DFT results

Task: estimate the DFT (r2SCAN) result for a Zn atom (bonded to 4 O; 3.60 Å from the defect) at an O vacancy (charge 0; the missing O was bonded to 2 Ga and 2 Zn; nearest metals Zn at 1.5 Å, Ga at 1.5 Å, Zn at 2.3 Å, Ga at 2.3 Å and Ga at 3.5 Å) in amorphous oxide with a metal composition of In:Ga:Zn = 1:3:2 (remark: not checked against measurements; a learned potential made the glass; with the core hole its sign may differ).
Answer: initial-state Zn 1s binding-energy shift (relative to its element's mean in the defect-free film) 0.16 eV and initial-state Zn 1s binding-energy shift (relative to the same atom without the defect) -0.03 eV

Task: estimate the r2SCAN+rVV10 result for a substrate-free Hf₀.₅Zr₀.₅O₂ film with a thickness of 8 cation layers, cut parallel to the (011) plane of the polar Pca21 crystal (peroxide-forming O adatoms at a coverage of 3 per 37 Å² on each side, polar axis along [001], Hf and Zr on alternating planes) (remark: not checked against measurements; includes the effect of the field from its faces' net charge).
Answer: excess energy per surface area (mean of both faces, relative to the crystal and free O2 at 0 K) 2.499 J/m² and energy relative to the bulk monoclinic (P21/c) phase and free O2 at 0 K 769.5 meV per cation

Q: What does r2SCAN+rVV10 give for Br-covered CoSi₂(111), Si-Co-Si trilayer terminated (3.6 Br per nm², starting from the bare surface) (1.10 nm² surface cell)?
A: The mean Bader charge before the modification (surface Si bonded to 1 Br of the added atoms) is 0.41 e, the mean Bader charge after the modification (surface Si bonded to 1 Br of the added atoms) is 0.81 e, the mean length of the intact back bonds to Co before the modification (surface Si bonded to 1 Br of the added atoms) is 2.264 Å and the mean length of the intact back bonds to Co after the modification (surface Si bonded to 1 Br of the added atoms) is 2.246 Å.

Task: estimate the harmonic transition-state theory on optB88-vdW//rev-vdW-DF2 result for the reaction Mo((CH3)3CN)2(N(CH3)2)2* → Mo((CH3)3CN)2(N(CH3)2)* + N(CH3)2* on Si-terminated tetragonal MoSi2(112) precovered with 4.8 Cl per nm² (1.65 nm² cell) (remark: the same calculation in rev-vdW-DF2 missed its lab check on clean surfaces' barriers; the surface itself rearranges; the layer rearranges into a higher form than its reference, and a lower one may exist; may be too fast, as any rise to the separated fragments isn't counted).
Answer: log10 of the forward rate constant in s⁻¹ (200 °C) 0.7, log10 of the forward rate constant in s⁻¹ (300 °C) 2.7 and log10 of the forward rate constant in s⁻¹ (400 °C) 4.2

Q: What does optB88-vdW on rev-vdW-DF2 geometries give for an ordered monolayer of the sulfonic acid C6H6O3S (R-SO3H → RSO3* + ½ H2, R = phenyl) on bare TiN(100) (remark: not checked against measurements; a small difference, which magnifies errors)?
A: The reaction energy per added molecule (on going from 3.20 to 3.74 per nm², negative if favourable) is -2.2 eV and the reaction energy per added molecule (on going from 3.74 to 4.48 per nm², negative if favourable) is -2.4 eV.

Q: What does HISS give for an As DB [one Al, one Ga, one In back-bonded] near the Al₂O₃/As-terminated In₀.₅Ga₀.₅As(001) interface (1.1 Å into the In0.5Ga0.5As from interface 1, the upper As-terminated (001) face of In0.5Ga0.5As against Al2O3, total charge 0, reaction: among the atoms of As• + NH3, a step that breaks As-As and N-H and forms As-H and As-N) (remark: one path at one site in one model; an end point may not be fully relaxed; not checked against measurements)?
A: The energy of the initial state relative to the neutral dangling bond alone and NH3 in the gas is -0.37 eV and the energy of the final state relative to the neutral dangling bond alone and NH3 in the gas is 0.36 eV.

Q: What does r2SCAN on HSE06 geometries give for a Sn_Ge-Hᵢ pair in zinc blende Si₀.₅Ge₀.₅ (space group F4̄3m) (ordered alloy, paramagnetic S = 1/2 centre, net charge 0, ~C3v) (remark: this charge is never the stable one; sensitive to the k-mesh)?
A: The net spin on all the Ge atoms is 0.34 electrons, the net spin on all the H atoms is 0.05 electrons, the net spin on all the Si atoms is 0.41 electrons and the net spin on all the Sn atoms is 0.21 electrons.

Task: estimate the hybrid DFT (HSE06) result for a Si atom (bonded to 1 H at 1.57 Å and 3 Si at 2.35 to 2.39 Å; bonded to the added H; 1.9 Å into the Si from the Si/SiO2 interface at the channel's upper face) at interstitial H (charge +1; 0.9 Å into the Si from the Si/SiO2 interface at the channel's upper face) in a stack of HfO2/SiO2 on Si(001) (remark: one small model of the interface).
Answer: intrinsic-atomic-orbital (IAO) charge of Si (ground state) 0.12 e

Task: estimate the optB88-vdW on rev-vdW-DF2 geometries result for an ordered monolayer of the amine C18H39N (R-NH2 → RNH2*, R = octadecyl) on unmodified ZrN (100) surface (3.82 molecules per square nanometre, with 2 in the computational cell) (remark: this kind of calculation missed its lab check; such changes were mostly too negative; noisy by about 0.05 eV; its size may be too small, as electrons can leak through the layer).
Answer: change in work function on coating -1.10 eV

Q: What does r2SCAN-D4/SMD//B3LYP-D4 give for the aqueous cleavage of the Ti-O bond of Ti(OH)F2-OTi(OH)3 (a cluster model of TiO2) by OH⁻ (3 further explicit waters, etchant at 1 mol/L, hydrolysis) (remark: this method missed its lab check; the metal has fewer neighbors than in many solids, so may react far more easily than its film; the metal may hold too few waters; ωB97M-V's barriers on metals are below measured ones; forms with a further bridge, which can be much lower, were left out)?
A: The Gibbs energy barrier at 25 °C (largest rise from the reactants or any minimum reached first) is 43.5 kJ/mol and the log10 of the Eyring rate per bond in s⁻¹ (25 °C, 1 mol/L of etchant) is 5.2.

Task: estimate the RPBE//r2SCAN+rVV10 result for the ligand transfer Cl* + HCOOH → HCOO* + HCl, which hands HCOO to a top Ga atom (originally bonded to 3 N and 2 Cl) on GaN(0001) with 0.75 ML Cl (relative to top-layer Ga) (1.05 nm² surface cell) (remark: not checked against measurements; the polar slab has an unscreened field).
Answer: adsorption energy before reaction (negative if bound) 0.46 eV and reaction energy (from the separated reactants to the separated products, in the surface's lowest form found) -0.08 eV

Q: What does PBEsol on r2SCAN+rVV10 geometries give for a shorted capacitor of polar (Pca21) Hf0.5Zr0.5O2 (111) between Ru(0001) electrodes (6 cation planes thick, ordered alloy, hcp Ru strained to fit the film, abrupt single-domain model, polarization counted from cubic fluorite, with Mo in place of the metal of the electrode's first plane at its top interface, polarized away from the top interface) (remark: the same calculation in HSE06 missed its lab check)?
A: The electron barrier (interface that the polarization points away from) is 0.98 eV, the electron barrier (interface that the polarization points toward) is 1.76 eV, the hole barrier (interface that the polarization points away from) is 3.05 eV and the hole barrier (interface that the polarization points toward) is 2.27 eV.

Q: What does DFT (r2SCAN) give for one carbon atom introduced into the amorphous Ti₄₂C₁₇N₄₁ structure (single configuration, highest saddle point along the easiest infinite (percolating) pathway, N/Ti/Ti/Ti neighbours at 1.37/2.12/2.16/2.68 Å, no zero-point correction) (remark: not checked against measurements; a most stable site has a host atom moved to another place, and a lower one may have been missed; one hop may have a higher saddle; an unconverged hop may be higher; exchange with the host's own atoms wasn't searched, and may be easier; for H in metallic glasses such barriers are mostly above the measured ones; a learned potential made the glass)?
A: The activation energy of diffusion is 2.71 eV.

Q: What does HISS give for a C_Si-V_N pair in beta-Si₃N₄ (N site surrounded by 3 Si atoms averaging 1.73 Å away, m_tot(q = +2) = 1 μB, m_tot(q = +1) = 0 μB) (remark: one charge is never the lowest (negative U); from an extrapolated curve; such barriers missed their lab check, and real ones can be far lower)?
A: The classical capture barrier from the configuration-coordinate curves (electron capture at charge +2) is 2.41 eV.

Task: estimate the rev-vdW-DF2 result for Ga₂SSe (GaSe structure) bilayer, AbbA BaaB, layers ordered S-Ga-Ga-Se then Se-Ga-Ga-S going up (registry given bottom first, anions in caps) (remark: not checked against measurements).
Answer: valence band maximum relative to the vacuum above -6.035 eV and conduction band minimum relative to the vacuum above -4.408 eV

Q: What does DFT (r2SCAN) give for an interstitial W atom in amorphous hydrogenated silicon nitride, a-SiN:H, containing 20 at.% H (q = +1, ensemble mean over amorphous models, lowest-energy site in each) (remark: the glass is a bond-switching model)?
A: The Bader charge of W is 1.59 e and the net spin moment is 1 μB.

Task: estimate the HSE06//r2SCAN+rVV10 result for the removal of one surface atom as H2O(g) on restructured fluorinated hexagonal La₂O₃(0001) bearing F, with 6.7 HF nm⁻² adsorbed (1.20 nm² surface cell) (remark: not checked against measurements; a rebuilt layer, which a real surface needn't reach; an upper bound).
Answer: removal energy (at the easiest site found, with any ligands taken from the surface) 0.77 eV

Task: estimate the hybrid DFT (HSE06) result for a Si dangling bond (backed by three Si, a centre of the Pb family) with added NH2 near the interface of SiO2 on Si0.75Ge0.25(110) strained to Si (0.8 Å into the Si0.75Ge0.25 from interface 2) (remark: one site in one model; shallow levels aren't counted; a lower structure may be missing; its depth differs with its charge).
Answer: stable charge across the gap of Si0.75Ge0.25 0.00 e

Task: estimate the DFT (r2SCAN) result for a suspended (101̄0)-oriented film, 0.51 nm in thickness, of Ti (space group P6₃/mmc) (4 atomic planes, top and bottom Ti-terminated and truncated 0.85 Å above the next plane, [12̄10] transport at 300 K) (remark: not checked against measurements; a lower magnetic state may have been missed; magnetic here, unlike the bulk, perhaps spuriously; functionals differ widely on its moments).
Answer: ballistic conductance per width (Fermi level shifted by -0.2 eV) 6.48 G₀/nm, ballistic conductance per width (Fermi level shifted by -0.1 eV) 6.62 G₀/nm, ballistic conductance per width (Fermi level shifted by +0.1 eV) 5.09 G₀/nm and ballistic conductance per width (Fermi level shifted by +0.2 eV) 5.30 G₀/nm

Task: estimate the RPBE result for the bound vacancy–sulfur pair in Co (space group P6₃/mmc) (FM, S coordinated by 12 Co).
Answer: vibrational energy ħω of S in the fixed host (lowest of three modes) 8 meV, vibrational energy ħω of S in the fixed host (middle of three modes) 8 meV and vibrational energy ħω of S in the fixed host (highest of three modes) 12 meV

Task: estimate the r2SCAN on HSE06 geometries result for a Ga_Al-O_N pair in wurtzite AlN (space group P6₃mc) (charge 0, spin 1/2, about Cs symmetry, nucleus: Al with 4 N at 1.87 to 1.90 Å, 6.27 Å from the atom with the most spin, mean of 2 alike) (remark: this charge is never the stable one).
Answer: quadrupole coupling eQVzz/h of ²⁷Al 2.17 MHz and net spin on the atom (in its Voronoi cell) 0.002 electrons

Task: estimate the ωB97M-V/SMD//B3LYP-D4 result for cleavage of the Sn-O bond of a Sn(OH)₃-OSn(OH)₂CH₃ model cluster (tin-oxo resist) by the anion OH⁻ in water (microsolvated by 3 additional H2O, c(etchant) = 1 mol/L, bond hydrolysis) (remark: this method missed its lab check; the metal has fewer neighbors than in many solids, so may react far more easily than its film; the metal may hold too few waters; ωB97M-V's barriers on metals are below measured ones; forms with a further bridge, which can be much lower, were left out).
Answer: gas-phase electronic part of the Gibbs energy barrier at 25 °C 83.9 kJ/mol, continuum solvation part of the Gibbs energy barrier at 25 °C -51.3 kJ/mol, zero-point part of the Gibbs energy barrier at 25 °C 0.3 kJ/mol and entropic (-TΔS) part of the Gibbs energy barrier at 25 °C 5.6 kJ/mol

Task: estimate the B3LYP-D4/C-PCM result for the transition state in the aqueous oxidation of the Ge-Ge bond of Ge(GeH3)3-GeH3 (a cluster model of germanium) by H2O2 with HF (3 further explicit waters, etchant at 1 mol/L, its parts already together, one-step oxidation; at this point: 2 Ge-O bonds form, Ge-Ge breaks, O-O breaks and H transfer).
Answer: Ge-Ge distance (bond to the leaving group) 2.582 Å, magnitude of the imaginary frequency 706 cm-1, Ge-O distance (forming bond) 2.601 Å and angle between the forming bond and the bond to the leaving group 54 degrees

Task: estimate the DFT (r2SCAN) result for beryllium diffusion by exchange with a vacancy in Al (space group Fm3̄m) (substituting for Al, as a complex with a vacant Al site).
Answer: magnetic moment of Be (in the lowest state) 0 μB, relaxation volume (in the lowest state) -10.5 Å³ and shortest Be-Al distance (in the lowest state) 2.75 Å

Task: estimate the r2SCAN ΔSCF result for a Ga atom (neighbours O at 1.82, 1.87, 1.88, 2.08 and 2.28 Å; nearest metal Zn at 2.90 Å; 2.42 Å from the defect) at interstitial H (charge +1; as a hydroxyl; nearest metals Zn at 2.4 Å, Ga at 2.4 Å, Zn at 2.4 Å, Ga at 2.6 Å and Zn at 3.0 Å) in amorphous Ga-Zn oxide (Ga:Zn = 1:1) (remark: not checked against measurements; a learned potential made the glass; without the cell's charged background, about 0.2 eV higher per unit of positive charge).
Answer: core-level Ga 2p binding-energy shift (relative to its element's mean in the defect-free film) 0.73 eV

Task: estimate the DD-r2SCAN result for the point defect N_O in rhombohedral LaAlO₃ (μ_tot(q = +3) = 0 μB, μ_tot(q = +2) = 1 μB, q = +2 in a metastable atomic configuration) (remark: it has rearranged away from the named sites; one charge is never the lowest (negative U); such values missed their lab check).
Answer: vertical photoionization energy (electron release from charge +2) 2.78 eV and vertical emission energy if radiative (hole capture at charge +2) 3.46 eV

Q: What does r2SCAN+rVV10//rev-vdW-DF2 give for the reaction SiH4* → SiH3* + H* on Ni/Si-terminated NiSi(111) precovered with 1.9 Me-amd per nm² (1.54 nm² cell, Me-amd: N,N'-dimethylacetamidinate) (remark: the same calculation in rev-vdW-DF2 missed its lab check on clean surfaces' barriers; an adsorbed state may be short-lived; the search may have missed a lower arrangement of the layer)?
A: The activation barrier from the adsorbed reactant is 0.15 eV.

Q: What does r2SCAN with semicore states give for an In atom (bonded to 6 O at 2.14 to 2.43 Å) in amorphous In-Ga-Zn oxide (In:Ga:Zn = 2:3:1) (defect-free, quenched sample 5) (remark: such values missed their lab check, which had only other elements; a learned potential made the glass)?
A: The quadrupole coupling C_Q of ¹¹⁵In is 229 MHz.

Q: What does r2SCAN+rVV10 give for the short-circuited TiN(111)/Pca2_1-Hf₀.₅Zr₀.₅O₂(001)/TiN(111) heterostructure with each electrode terminated by its Ti plane (8 cation planes thick, ordered alloy, rock-salt TiN strained to fit the film, abrupt single-domain model, polarization counted from cubic fluorite, with V in place of all the outermost cations and 1/2 O added for each outermost cation at its top interface, polarized away from the top interface) (remark: not checked against measurements)?
A: The mean out-of-plane polar cation-anion offset in the bulk is 0.29 Å.

Q: What does HISS give for a Si vacancy near the SiO₂/4H-SiC(11̄00) interface (site bonded to 3 C + 1 O, 4H-SiC region, 0.2 Å from interface 2) (remark: one site in one model; a metastable level in HSE06; a broken-symmetry spin state; the same calculation in HSE06 missed its lab check)?
A: The transition level above valence band of 4H-SiC (-1/-2) is 2.71 eV.

Task: estimate the HSE06 on r2SCAN geometries result for an O atom (bonded to 2 In and 1 Ga; 2.85 Å from the defect) at an O vacancy holding one H (charge -1; as H on metal; the missing O was bonded to 2 In and 1 Ga; nearest metals In at 1.9 Å, In at 1.9 Å, Ga at 1.9 Å, In at 3.3 Å and Ga at 3.5 Å) in amorphous In-Ga-O with In:Ga = 1:2 (remark: such values missed their lab check; a learned potential made the glass; metals trap two of the electrons, and in HSE06 such forms are almost never as stable as charge +1).
Answer: quadrupole coupling C_Q of ¹⁷O 6.18 MHz

Task: estimate the ωB97M-V/SMD//B3LYP-D4 result for the cleavage of the Ge–Si bond by aqueous OH⁻ in the Ge(SiH₃)(OH)₂-SiH₃ cluster model of SiGe (microsolvated with 1 extra H2O, 1 mol·L⁻¹ etchant, associative (via adduct)) (remark: this method missed its lab check; the change with temperature is unreliable; with so few waters the barrier may be far off; ωB97M-V's barriers for Ge and SiGe are far above those from measured etch rates).
Answer: Gibbs energy barrier at 80 °C (largest rise from the reactants or any minimum reached first) 59.4 kJ/mol and log10 of the Eyring rate per bond in s⁻¹ (80 °C, 1 mol/L of etchant) 4.1